First-principles data

- non-crystalline InGaZnO<sub>4</sub>, O atom (bonded to 2 Ga and 2 Zn at 1.84 to 2.29 Å), pristine, quenched model 6: LAK on r2SCAN geometries (remark: such values missed their lab check; a learned potential made the glass) quadrupole coupling C_Q of ¹⁷O -2.65 MHz
- the reaction Ni(EtCp)2* → Ni(cyclo[C(CHCH3)CHCHCHCH])(EtCp)* + H* on Ni-terminated δ-Ni2Si(100) (axes b < a < c) precovered with 22.9 Ni per nm², 1.57 nm² cell: harmonic transition-state theory on r2SCAN+rVV10//rev-vdW-DF2 (remark: the same calculation in rev-vdW-DF2 missed its lab check on clean surfaces' barriers; may include the slab's own magnetism; may be too fast, as any rise to the separated fragments isn't counted) log10 of the forward rate constant in s⁻¹ (200 °C) 10.5, log10 of the forward rate constant in s⁻¹ (300 °C) 10.9, log10 of the forward rate constant in s⁻¹ (400 °C) 11.2, log10 of the reaction probability per collision from the gas (300 °C) 0.0
- wurtzite AlN with Si on 18.8% of the cation sites and compensating vacancies on 6.25% of the cation sites, stress-free, one quasi-random Al36Si9N48 cell, single domain: DFT-LDA (remark: the same calculation in r2SCAN+rVV10 missed its lab check) piezoelectric constant d33 6.6 pm/V, piezoelectric constant d31 -2.7 pm/V, piezoelectric constant d15 -3.2 pm/V, piezoelectric constant d33,f of a clamped film (along c) 4.97 pm/V
- adsorbed Zn cluster of size n = 3 on Ru(0001), most stable configuration found, no reaction with the surface: RPBE (remark: the same calculation in r2SCAN+rVV10 missed its lab check) binding energy per atom against isolated adatoms (positive if bound) 0.01 eV, energy to detach one atom as an isolated adatom 0.06 eV, energy per atom relative to the bulk metal -0.49 eV, binding energy per atom against free atoms (positive if bound) 1.23 eV
- 2H-WS2 (P63/mmc) with Br on 1.56% of the S sites (5.7×10²⁰ cm⁻³), bulk layered crystal, periodic array of neutral dopants, at the undoped r2SCAN+rVV10 lattice, no spin-orbit coupling: LAK on r2SCAN+rVV10 geometries (remark: not checked against measurements; its carriers are neither clearly free nor bound; the conduction band edge is ill-defined) shift on doping of the lowest level into which the conduction band edge splits (majority spin) -0.227 eV, spectral weight of the lowest level into which the conduction band edge splits (majority spin) 22 %, shift on doping of the second-lowest level into which the conduction band edge splits (majority spin) -0.108 eV, spectral weight of the second-lowest level into which the conduction band edge splits (majority spin) 30 %, shift on doping of the third-lowest level into which the conduction band edge splits (majority spin) -0.057 eV, spectral weight of the third-lowest level into which the conduction band edge splits (majority spin) 24 %
- wurtzite Al<sub>0.67</sub>Sc<sub>0.33</sub>N containing 16.7 at.% yttrium relative to total cations, (0001) film, +2% biaxial strain, one Al<sub>24</sub>Sc<sub>16</sub>Y<sub>8</sub>N<sub>48</sub> SQS: r2SCAN+rVV10 mean Born effective charge of N (perpendicular to c) -2.89 e, mean Born effective charge of N (along c) -3.12 e
- a-InGaZnO (In:Ga:Zn = 1:1:4), O atom (bonded to 4 Zn; 3.91 Å from the defect) at an O vacancy (charge +2; the missing O was bonded to 4 Zn; nearest metals Zn at 2.0 Å, Zn at 2.1 Å, Zn at 2.2 Å, Zn at 2.8 Å and Zn at 3.3 Å): LAK on r2SCAN geometries (remark: such values missed their lab check; a learned potential made the glass; the sign means little, as η is near 1) quadrupole coupling C_Q of ¹⁷O -2.70 MHz
- gaseous CdF2, name: cadmium difluoride: binary-encounter-Bethe (BEB) theory on Hartree-Fock orbitals with an ωB97M-V threshold (remark: not checked against measurements) electron-impact ionization rate coefficient (Maxwellian electrons, kT = 2 eV) 2e-17 m³/s, electron-impact ionization rate coefficient (Maxwellian electrons, kT = 3 eV) 3e-16 m³/s, electron-impact ionization rate coefficient (Maxwellian electrons, kT = 5 eV) 3.2e-15 m³/s, electron-impact ionization rate coefficient (Maxwellian electrons, kT = 10 eV) 2.5e-14 m³/s